crystal  symmetry  system  functional  remark  result
SiO2 glass with six Si atoms per OH group (represented by Si36O75H6)  -  one NO molecule, at one cell's bottleneck, in a ring of 7 Si and 7 O atoms, centred 2.02 Å from the nearest atom of the undisturbed glass, closest contact O to H 2.38 Å, at the transition state  r2SCAN+rVV10  the glass is a bond-switching model; the search can miss sites where the gas takes an electron or reacts; the top is approximate, as no saddle converged  atoms-in-molecules (AIM) net molecular charge -0.03 e; guest-to-free-molecule spin moment ratio 0.96; bond distance within the molecule 1.163 Å; largest atomic displacement u_max (glass atoms only) 0.90 Å; glass strain energy 0.40 eV
amorphous InGaZnO_x (In/Ga/Zn molar ratio 4/1/1)  -  O atom (bonded to 3 In and 1 Zn; 2.77 Å from the defect) at an O vacancy (charge 0; the missing O was bonded to 4 In; nearest metals In at 1.8 Å, In at 2.1 Å, In at 2.2 Å, In at 2.8 Å and In at 3.5 Å)  LAK on r2SCAN geometries  such values missed their lab check; a learned potential made the glass; includes a lasting rearrangement of the glass  C_Q(¹⁷O) -1.64 MHz
initially bare Ge(100), with buckled dimers (p(2×2)), then modified (added HCl: 4.7 per nm²)  -  recoil ejection of H from the surface, kick along the outward normal to the H atom, which has 1 H-Ge bond to the surface and lies 0.50 Å below the highest atom, 1.28 nm² cell at 0 K, one trajectory after a recoil of 3.377 eV  r2SCAN molecular dynamics  -  potential energy change at 2.26 fs 1.16 eV; potential energy change at 5.41 fs 2.46 eV; potential energy change at 10.36 fs 2.96 eV; potential energy change at 17.68 fs 3.14 eV
unmodified platinum (111)  -  ordered monolayer of the phosphonic acid C6H6F9O3P (R-PO(OH)2 → RPO3H* + ½ H2, R = 1H,1H,2H,2H-perfluorohexyl), 3.75 molecules/nm², 1 per cell  optB88-vdW on rev-vdW-DF2 geometries  this kind of calculation missed its lab check; such changes were mostly too negative; noisy by about 0.05 eV  work function difference (coated minus uncoated) 0.06 eV
Bi on W's site in amorphous WSi2  -  mean over sites  DFT-r2SCAN  not checked against measurements; a learned potential made the glass; some hops don't start from their lowest state; other atoms move most in some hops; some hops end in hardly any well; sites were chosen for an easy hop of the host's atom  migration energy for exchange with a neighbouring W vacancy 0.74 eV
ferroelectric orthorhombic HfO2  -  substitutional zirconium impurity at the hafnium site complexed with a substitutional titanium impurity at the hafnium site, charge -2, spin 1, about C1 symmetry, nucleus: Ti with 7 O at 2.15 to 2.40 Å, part of the defect and with the most spin  PBEsol on HSE06 geometries  transition-metal guests' couplings missed their lab check; much of the isotropic part may be the PAW potential's error; the electron may be partly the host's own; the orbital term is left out, and may be large  ⁴⁷Ti isotropic hyperfine coupling constant 29.6 MHz
ordered GeSe0.75S0.25  P-1  substitutional iodine impurity at the sulfur site, alloy with an ordered atomic arrangement  DD-RSH-CAM  -  shortest I–Ge bond length, q = +1 2.81 Å; I displacement from the ideal lattice site, charge state +1 0.07 Å
4H-SiC  -  carbon vacancy defect complexed with a substitutional scandium impurity at the silicon site, 4H polytype, charge -2, spin 1/2, on the hexagonal site of C and the quasi-cubic site of Si, about Cs symmetry, nucleus: Si with 4 C at 1.88 to 1.89 Å, 5.15 Å from the atom with the most spin, mean of 2 alike  DD-PBE0 on HSE06 geometries  the isotropic part lacks core polarization  A_iso(²⁹Si) -33.5 MHz; axial component b of the ²⁹Si hyperfine tensor (A∥ = a + 2b) -3.37 MHz